Formula & Case & Functional & Remark & Solute binding energy relative to a substitutional site in bulk RuAl, negative if bound [eV] \\
\hline
substitutional Cu at the Al site of the Σ5 (310)[001] symmetric tilt grain boundary in CsCl-type RuAl & Al-site substitution, d = 2.6 Å from the GB plane, GB area per solute 0.84 nm² & r2SCAN meta-GGA & not checked against measurements & 0.04 \\